Simulation summary

Q: What does TASK give for an As vacancy near the interface of Al2O3 on Ga-terminated GaAs(001) (1.7 Å into the GaAs from interface 1, the upper cation-terminated (001) face of GaAs against Al2O3) (remark: one site in one model; a metastable level in HSE06; the defect moves or rebonds away from this site; the same calculation in HSE06 missed its lab check)?
A: The -2/-3 CTL relative to the GaAs VBM is 0.57 eV.